First-principles data

* monoclinic HfVS<sub>2</sub>Se<sub>2</sub> [C2/m]: rVV10 volume 22 Å³ per atom
* orthorhombic MnNiO<sub>2</sub> [Cmmm], P = 12 GPa: DFT (PBEsol) net moment 1.1 μB per atom
* tetragonal PdNi<sub>2</sub>Tl [P4/mmm]: r2SCAN meta-GGA net moment 0.2 μB per atom
* tetragonal Al<sub>2</sub>CS [P-4m2]: MACE-MPA-0 (machine-learned potential) volume 15 Å³ per atom
* diamond (C), -2.4% axial strain in the [111] direction: DFT-LDA energy relative to the unstrained cell 13.25 meV/atom, uniaxial stress, positive in tension -31.96 GPa
* tetragonal TiCo<sub>2</sub>Pt [P4/mmm], -1.5% biaxial strain parallel to (001): SevenNet-l3i5 (machine-learned potential) lowest optical phonon at the zone centre (negative if imaginary) -38.21 cm⁻¹
* K2ThBr6 [P-31m]: HSE06+D3(BJ) elastic constant C44 3.09 GPa, highest zone-centre vibration of the computed cell 180.9 cm⁻¹, Poisson's ratio (Hill average) 0.336
* bismuthinite (Bi<sub>2</sub>S<sub>3</sub>) [Pnma], -0.8% axial strain in the [001] direction: DFT-LDA energy relative to the unstrained cell 0.296 meV/atom, uniaxial stress, positive in tension -0.507 GPa